First-principles data

Task: estimate the r2SCAN+D3(BJ) result for NbZnGa in P6_3/mmc.
Answer: average volume per atom 15.2 A^3/atom

Q: What does SevenNet-l3i5+D3(BJ) (machine-learned potential) give for C2H3AuClN in P21/m (at 2 GPa)?
A: The softest optical mode frequency at q = 0 (negative if unstable) is 26.75 cm^-1.

Q: What does PET-OMAD-S (machine-learned potential) give for Cs2LiBiI6 in Fm-3m?
A: The average volume per atom is 41.9 A^3/atom.

Q: What does HSE06 give for Ga6AlP6As in R3m (under an applied pressure of 3 GPa)?
A: The lattice parameter a is 3.841 Å, the lattice parameter c is 65.86 Å, the volumetric mass density is 4.179 g/cm³, the avg. NN distance r_NN is 2.345 Å, the d_min(P–first shell) is 2.336 Å and the largest P–ligand distance in the first coordination shell is 2.348 Å.

Task: estimate the r2SCAN result for CrFeIr2 in Pmmm ((001) in-plane biaxial strain of +1%).
Answer: density of states within about 0.2 eV of the Fermi energy 0.872 states/eV per atom, average v_F 3.595 10⁵ m/s, spin polarisation near the Fermi level 1.11 % and max. atomic spin moment m_s 3.272 μB

Task: estimate the r2SCAN result for Ba2GaAgO4 in P4/mmm (same cell size and shape as Ba2ScAgO4).
Answer: bulk elastic modulus 64 GPa

Q: What does MACE-MPA-0 (machine-learned potential) give for ZrTaGaC in P3m1?
A: The average volume per atom is 15.6 A^3/atom.

Q: What does PET-OMat-S (machine-learned potential) give for IrRuRh4Ni2Al8 in Imm2?
A: The average volume per atom is 13.2 A^3/atom.